Calculated properties

* Hf₆NbC₇ [R-3m, rhombohedral], Cᵢ×, 42-atom cell, μ_i = μ_i(pure element): r2SCAN-L (remark: doubtful: it includes the strain energy of another functional's geometry) formation energy 3.92 eV
* YZn2Al2 [I4/mmm], neutral Y-on-Al antisite, 25-atom cell, from the pure elements: r2SCAN formation energy 2.22 eV
* Nb5Pd2 [I4/mmm], neutral H interstitial, 35-atom cell, Nb-rich: PBEsol formation energy -0.39 eV
* ScCu₄Al [F-43m, cubic], Cu_{Sc}×, 24-atom cell, μ_i = μ_i(pure element): LDA (remark: doubtful: it includes the strain energy of another functional's geometry) formation energy 2.23 eV
* CaCu₂P₂ [I4/mmm, tetragonal], V_{Cu}×, 25-atom cell, μ_i = μ_i(pure element): MACE-MPA-0 (machine-learned potential) formation energy 0.25 eV
* BaPt₂Sb₂ [C2/m, monoclinic], V_{Pt}× (next to 1 Pt and 4 Sb), 40-atom cell, μ_i = μ_i(pure element): SevenNet-l3i5 (machine-learned potential) formation energy 0.74 eV
* Sn₂Ge₃SiN₈ [R3m, rhombohedral], Hᵢ×, 28-atom cell, μ_i = μ_i(pure element): SCAN+rVV10 (remark: doubtful: it includes the strain energy of another functional's geometry) formation energy 1.60 eV
* Hf₅TaC₄N₂ [P-3m1, trigonal], V_{Hf}× (site 3 of 3), 36-atom cell, μ_i = μ_i(pure element): PBEsol formation energy 5.51 eV
* Ag₄Br₃I [I-42m, tetragonal], V_{I}×, 32-atom cell, μ_i = μ_i(pure element): r2SCAN+D3(BJ) (remark: doubtful: it includes the strain energy of another functional's geometry) formation energy 2.89 eV
* In₂GaAl₃Sb₆ [P-4m2, tetragonal], V_{In}×, 24-atom cell, μ_i = μ_i(pure element): PET-OMAD-S (machine-learned potential) formation energy 2.38 eV
* In₂Bi₂Se₅ [P-3m1, trigonal], In_{Se}× (next to 3 Bi and 3 In), 36-atom cell, μ_i = μ_i(pure element): vdW-DF3-opt1 formation energy 1.50 eV
* MgScAu₂ [P6₃/mmc, hexagonal], Mg_{Sc}×, 32-atom cell, μ_i = μ_i(pure element): r2SCAN formation energy 0.92 eV
* WFe₄Zn [F-43m, cubic], Fe_{Zn}×, 24-atom cell, μ_i = μ_i(pure element): PBEsol formation energy -0.21 eV
* Sc₅Rh₂Au [Fmmm, orthorhombic], V_{Au}×, 32-atom cell, μ_i = μ_i(pure element): PBEsol formation energy 2.84 eV
* Sc₂Zn₃Si [Fmmm, orthorhombic], V_{Sc}× (next to 2 Sc, 4 Si and 8 Zn), 36-atom cell, μ_i = μ_i(pure element): r2SCAN formation energy 2.64 eV
* MgHfTi₂O₇ [C2, monoclinic], V_{Ti}×, 33-atom cell, μ_i = μ_i(pure element): PBEsol formation energy 16.06 eV
* CoPd₇ [Fm-3m, cubic], Hᵢ×, 32-atom supercell, Pd-rich conditions: PET-OMat-S (machine-learned potential) formation energy -0.07 eV
* TaPd₆Al [P4/mmm, tetragonal], Ta_{Al}×, 32-atom cell, μ_i = μ_i(pure element): MACE-MPA-0 (machine-learned potential) formation energy 1.24 eV
* MgPd₂As [Pnma, orthorhombic], V_{Mg}×, 32-atom cell, μ_i = μ_i(pure element): HSE06 (remark: doubtful: it includes the strain energy of another functional's geometry) formation energy 2.30 eV
* HfRh₃B [Pm-3m, cubic], V_{B}×, 35-atom cell, μ_i = μ_i(pure element): r2SCAN+rVV10 formation energy -0.10 eV
* Ta₂IrGa₃ [P6₃/mmc, hexagonal], V_{Ir}×, 36-atom cell, μ_i = μ_i(pure element): r2SCAN formation energy 1.81 eV
* Na₂HgSe₂ [I4/mmm, tetragonal], Hg_{Se}×, 25-atom cell, μ_i = μ_i(pure element): r2SCAN (remark: doubtful: it includes the strain energy of another functional's geometry) formation energy 1.70 eV
* Ba₆Bi₃O₂ [I4/mmm, tetragonal], V_{O}×, 33-atom cell, μ_i = μ_i(pure element): vdW-DF-C09 (remark: doubtful: it includes the strain energy of another functional's geometry) formation energy 4.44 eV
* NbW2ReSe8 [Imm2], neutral W vacancy, 24-atom cell, from the pure elements: r2SCAN+rVV10 (remark: doubtful: it includes the strain energy of another functional's geometry) formation energy 4.65 eV